Calculated properties

compound	space group	case	method	remark	result
osmium	P63/mmc	free-standing 0.69 nm thick (11-20) film, 5 atomic layers	RPBE on rescaled r²SCAN geometries	this method missed its lab check on elements' work functions	WF 4.65 eV
unsupported (100) nanosheet comprising 4 cationic layers of orthorhombic Pca21-HfO2	-	polar axis c, in-plane lattice relaxed, with areas as cut, bare	one-shot HSE06 on r²SCAN+rVV10 orbitals and geometries	not checked against measurements; the film left that phase as it relaxed, and what it became depends on the search; the k-mesh can miss a band edge	ionization energy averaged over both surfaces 9.35 eV; EA (average of both surfaces) 3.27 eV; theoretical bandgap (counting any surface states) 6.1 eV
CF4 on the α-cristobalite SiO2(101) facet with 4.9 Si–CH3 moieties per nm²	-	coverage 0.61 per nm², intact	ωB97M-V//r²SCAN+rVV10	not checked against measurements	ΔE_ads (negative means binding) -0.19 eV
reaction Pt(MeCp)(CH3)3* → Pt(MeCp)(CH3)2* + CH3* on Si-terminated PtSi(011) (axes b < a < c) precovered with 3.8 N(CH3)2 per nm²	-	1.58 nm² cell	rev-vdW-DF2	-	dTS(Pt-C), breaking bond 2.40 angstrom; ν‡ (magnitude of the imaginary frequency, fixed slab) 470 cm^-1; transition-state net Bader charge of the adsorbate -0.03 e; zero-point vibrational energy correction to the forward reaction barrier -0.05 eV